Formula & Space group & Case & Method & Remark & Result \\
\hline
orthorhombic (Pca2_1) ZrO2(001) ferroelectric capacitor with Pt(110) electrodes at zero bias & - & 8 cation planes thick, fcc Pt strained to fit the film, abrupt single-domain model, polarization counted from cubic fluorite & r2SCAN+rVV10 & not checked against measurements & second in-plane principal strain ε2 of the electrode lattice-matched to the film (tension positive) -5.3 %; higher principal epitaxial strain of the electrode on the film (tensile positive) -3.6 % \\
ZrO2(-111) (monoclinic, hydroxylated, bridging OH at 4.5 nm⁻²) & - & C atom (in C6H5S; bonded to H and 2 C; one of 5 alike) of reacted PhSH (split into C6H5S (on Zr) and H (on O)), coverage 0.75 per nm² & PBEsol ΔSCF on r2SCAN+rVV10 geometries & not checked against measurements; other products may be lower & core-level C 1s binding-energy shift (relative to C bonded to H and 2 C in gaseous PhSH, a mean over 5 such atoms) -1.39 eV \\
N site occupied by F in a stack of amorphous HfO2 between two TiN(001) contacts & - & in the electrode's outer plane at interface 1, at a site bonded to 5 Ti, 8.6×10¹³ per cm² & LAK & one site in one model; not checked against measurements & defect formation energy at the electrode Fermi level, referenced to F2 and N2 molecules -1.88 eV \\
diffusion of the Si self-interstitial along the (103)[010] symmetric tilt grain boundary in C11b WSi2 & - & - & DFT (PBEsol) & not checked against measurements & migration barrier in the easiest direction minus the bulk's, plus the segregation energy -1.11 eV \\
H-capped Ge(111) surface, one H per top-layer Ge atom & - & reaction Ge-H* + ZnEt2 → Ge-ZnEt* + C2H6 (ligand exchange on a hydrogen-ended surface), 1.25 nm² cell & transition-state theory on ωB97M-V//r2SCAN+rVV10 & not checked against measurements & log10 of the rate constant in s⁻¹ from the adsorbed state at 300 °C 0.6; log10 of the rate constant in s⁻¹ from the adsorbed state at 400 °C 2.4 \\
interstitial F in a stack of amorphous HfO2 and amorphous SiO2 between TiN(001) electrodes with 1.7 more O per nm² & - & 2.6 Å inside the electrode from interface 1 (with the amorphous HfO2), 8.6×10¹³ per cm² & r2SCAN meta-GGA & one site in one model; not checked against measurements & defect formation energy at the electrode Fermi level, referenced to F2 molecules 1.73 eV \\
amorphous Ga-Zn oxide (Ga:Zn = 5:1) & - & O atom (bonded to 3 Ga; 3.12 Å from the defect) at an O vacancy holding one H (charge +1; as H on metal; the missing O was bonded to 3 Ga; nearest metals Ga at 1.6 Å, Ga at 2.0 Å, Ga at 3.0 Å, Ga at 3.1 Å and Zn at 3.3 Å) & LAK on r2SCAN geometries & such values missed their lab check; a learned potential made the glass; includes a lasting rearrangement of the glass & C_Q (e²qQ/h) of ¹⁷O 5.81 MHz \\
cubic purple gold & Fm-3m & bound P–vacancy pair, with the vacancy on the Au site,, P next to 8 Al, including the vacancy's formation, P taken from P2 gas, removed Au referred to the pure element & r2SCAN+rVV10 on rescaled r2SCAN geometries & not checked against measurements & heat of solution without zero-point correction -0.25 eV; energy of solution corrected for zero-point vibrations using r2SCAN frequencies -0.24 eV \\
perovskite BaZrO3 with 1 Al for Zr and 1 interstitial H in 8 formula units & - & lowest arrangement found, stress-free, space group Pm, pseudocubic axes a ≤ b ≤ c, single domain at 0 K and fixed strain & r2SCAN+rVV10 with PBEsol's Born charges and ε∞ & this method missed its lab check; functionals disagree on whether it's polar; its symmetry isn't settled & smallest principal static dielectric constant εs,min 39.9; second-largest principal static dielectric constant 43.2; largest principal static dielectric constant 43.7 \\
decomposition of surface-bound CH3CH(CH3)OH to surface-bound CH3CH(CH3)O and H on Mo(110) with 2.7 coadsorbed CH2CHCH2 per nm² & - & 1.12 nm² cell & RPBE//rev-vdW-DF2 & the barrier may be too high, as the path starts above the reactants' lowest state & ΔETS relative to the clean surface (gas-phase reference for both) 0.69 eV \\
amorphous In-Zn-O with In:Zn = 2:1 & - & O atom (neighbours Zn at 1.97 Å (which has 4 O), In at 2.02 Å (5 O), Zn at 2.04 Å (5 O); 3.74 Å from the defect) at an O vacancy (charge 0; the missing O was bonded to 1 In and 3 Zn; nearest metals Zn at 1.9 Å, In at 2.2 Å, Zn at 2.3 Å, Zn at 2.3 Å and In at 3.3 Å) & r2SCAN with a full core hole & such values missed their lab check; a learned potential made the glass; includes a lasting rearrangement of the glass & O K-edge onset energy relative to that of the same atom in the defect-free cell -0.60 eV; O K-edge XANES centroid shift (same atom, with defect minus without) -0.15 eV \\
trigonal tungsten semicarbide & P-31m & Zn solute, rich limits set by the pure elements or spontaneous vacancies, ignoring other compounds & RPBE on r2SCAN geometries & not checked against measurements & equilibrium activation energy for diffusion by the interstitial mechanism, relative to its most stable site (W-rich limit) 4.63 eV; equilibrium activation energy for diffusion by the interstitial mechanism, relative to its most stable site (C-rich limit) 4.68 eV \\
cubic carbon & Fd-3m & Pt_C center, net spin 0 μB at charge +2 and 1 μB at charge +1 & r2SCAN meta-GGA & - & total mass-weighted distortion ΔQ (+2/+1) 1.51 amu^½ Å; maximum atomic displacement between charge states +2 and +1 0.11 Å \\
bond scission in a free BCl2(NC4H8) molecule to form BCl2 and NC4H8 & - & ligand: pyrrolidino & ωB97M-V//ωB97X-D3(BJ) & not checked against measurements & BDE at 0 K 5.47 eV \\
trigonal Ni2Al3 & P-3m1 & zirconium diffusion via vacancies, on Ni's site, paired with a vacancy of Ni & r2SCAN meta-GGA & in the lowest pair an atom of Al has filled the Ni vacancy and left its own site empty & Zr magnetic moment in the lowest-energy configuration 0 μB; ground-state relaxation volume 12.6 Å^3; shortest Zr-Ni distance in the lowest-energy state 2.51 Å; shortest Zr-Al distance in the lowest-energy state 2.74 Å \\
otherwise clean Ge(001)-(2×1) surface & - & reaction I* + H* → HI(g) (recombinative desorption) at facing atoms of two dimer rows (Ge-I and Sn-H), 2.56 nm² cell & r2SCAN+rVV10 & this method missed its lab check on barriers; no saddle was found & Ea 1.59 eV \\